| Crystal | System | Method | Remark | log10[uptake rate on Ru(0001) / uptake rate on Ta2O5] at 150 °C | log10[uptake rate on Ru(0001) / uptake rate on Ta2O5] at 250 °C | log10[uptake rate on Ru(0001) / uptake rate on Ta2O5] at 350 °C |
|---|---|---|---|---|---|---|
| clean Ru(0001) compared with amorphous Ta2O5 with an OH density of 4.7 nm⁻² | initial uptake of tricarbonyl(1,3-cyclohexadiene)ruthenium with no inhibitor, precursor partial pressure 10 Pa | transition-state theory on r2SCAN+rVV10 (no better than guessing on published processes) | this method missed its lab check on sticking probabilities; first steps on ideal surfaces, not a film's selectivity; one patch of a glass that a learned potential made; the slab has a lower form; this approach missed its lab check on selectivity; uptake on Ru(0001) may be too high; uptake on Ta2O5 may be too low | 11.8 | 11.0 | 10.1 |